First-principles data

With HSE06-D3(BJ)//r2SCAN+rVV10 with a ωB97M-V cluster correction, we obtain for the reaction Ge-O-H* + Sn(NMe2)4 → Ge-O-Sn(NMe2)3* + HNMe2 (next cycle's ligand exchange; following O-H* + GeCl4 → O-GeCl3* + HCl and then O-GeCl3* + H2O → O-GeCl2(OH)* + HCl and then O-GeCl2(OH)* + H2O → O-GeCl(OH)2* + HCl and then O-GeCl(OH)2* + H2O → O-Ge(OH)3* + HCl; the grafted Ge is bonded to one O of the surface) on SiO2(101) (α-cristobalite, 4.9 single silanols/nm²) (1.63 nm² supercell) (remark: r2SCAN+rVV10 missed its lab check on barriers; a lower path may exist) an activation energy Ea measured from the adsorbed state of 0.52 eV, a transition-state energy relative to the separated reactants of -1.06 eV, an Ea,rev (from adsorbed products) of 0.88 eV and an overall barrier Eb (biggest climb from any state to a downstream state, up to and including desorption) of 0.77 eV.